Formula & Space group & Case & Theory & Result \\
\hline
HfTiO₄ (hafnium titanate) & I4₁md & H at an interstitial site & r2SCAN, against HSE06's band edges & donor CTL below the CB minimum 0.55 eV; ionization energy of the deepest defect level, measured from the nearer band edge 0.55 eV; formation energy of H_i⁺ at the VBM relative to H₂ gas -2.01 eV \\
TaOI₂ & C2/m & - & r2SCAN+rVV10 & magnetization M 0.0 μB/atom \\
SnNiYb & Pnma & - & r²SCAN & density 9.68 g/cm³; decomposition energy (negative if stable) -53 meV atom⁻¹; crystal binding energy relative to isolated atoms 3.90 eV atom⁻¹; DOS at EF 1.00 per eV per atom \\
HgLi₂SiO₄ & Pmn2₁ & - & QSGW & calculated electronic band gap 5.2 eV \\
(001)-oriented AgTa₅ surface & C2/m & - & r²SCAN & surface formation energy 0.9 J/m² \\
VBiCa₂O₆ & Cmc2₁ & - & derived from HSE06, and from the study of self-trapping (r2SCAN, with the carrier's self-interaction removed), with any spin-orbit correction & calculated band gap (including any spin-orbit correction) minus the self-trapped electron level depth 2.08 eV \\
Os₂ThSiC & Cmcm & - & SCAN & ΔHf -0.6 eV atom⁻¹ \\
Mo₅Nb₇In₄O₂₄ & P2₁/m & - & r²SCAN & volume per atom 15 Å^3/atom \\
TaTeCl₃ & P2/c & - & r²SCAN & ΔHf -1.2 eV atom⁻¹ \\
RuB₂ (ruthenium diboride) & Pmmn & (110) surface plane & r²SCAN & hydrogen adsorption energy calculated with the r²SCAN functional -0.58 eV; sulfur adsorption energy calculated with the r²SCAN functional -1.97 eV; r2SCAN-calculated ΔΔE_ads(H − S) 1.40 eV \\
Cr₁₂V₉Nb₁₆BaSi₈ & P6̄m2 & - & r²SCAN & largest site-resolved magnetic moment 0.08 μB; Js 0.01 T; abs(P(EF)) 6 % \\
Ta₂Hf₂Ba₂RbCsO₁₂ & Pmma & - & r²SCAN & bulk modulus B0 97 GPa \\
MoW₃Ta₃LaSe₁₄ & P6̄ & - & r2SCAN+rVV10 & ΔHf -0.9 eV atom⁻¹ \\
pyrite iron(II) disulfide & - & - & r²SCAN & magnetization M 0.0 μB/atom \\
CrNi₈Ge₇Te₈O₄₈ & P1 & - & r2SCAN+U & largest site-resolved magnetic moment 2.45 μB; Js 0.00 T; magnetic energy difference ΔE = E_other − EFM (lowest-energy other order) -5 meV per magnetic atom \\
SrNiO2 & Pnma & (001) surface, no spin & r²SCAN & ionisation energy 1.9 eV \\